Q: What does WC give for B27 TiSi?
A: The density of electronic states g(E) within roughly 0.2 eV on either side of the Fermi level is 0.288 states/eV per atom.

Task: estimate the AM05 result for TaW2 (I4/mmm) (on the lattice of TaNi2).
Answer: density of electronic states g(E) within roughly 0.2 eV on either side of the Fermi level 0.471 states/eV per atom and Fermi-surface average of vF 7.973 10⁵ m/s

Q: What does PBE give for Ag2CoIn3Sn2 (#6)?
A: The density of electronic states g(E) within roughly 0.2 eV on either side of the Fermi level is 0.550 states/eV per atom.

Task: estimate the LDA result for B2 ScAl (Pm-3m).
Answer: density of electronic states g(E) within roughly 0.2 eV on either side of the Fermi level 0.425 states/eV per atom and Fermi-surface average of vF 4.429 10⁵ m/s

Task: estimate the r2SCAN result for Au4PO4I (#12).
Answer: density of electronic states g(E) within roughly 0.2 eV on either side of the Fermi level 0.464 states/eV per atom

Task: estimate the PBE result for Ta4NbC5 (I4/mmm) (+1.2% shear strain between [001] and [110]).
Answer: density of electronic states g(E) within roughly 0.2 eV on either side of the Fermi level 0.325 states/eV per atom, energy relative to the unstrained structure 0.926 meV atom⁻¹ and tangential stress 2.152 GPa

Task: estimate the r2SCAN result for Au2CdGeO4 (#164).
Answer: density of electronic states g(E) within roughly 0.2 eV on either side of the Fermi level 0.521 states/eV per atom

Q: What does PBE give for rock-salt ZnTe (Fm-3m)?
A: The density of electronic states g(E) within roughly 0.2 eV on either side of the Fermi level is 0.489 states/eV per atom and the Fermi-surface average of vF is 6.497 10⁵ m/s.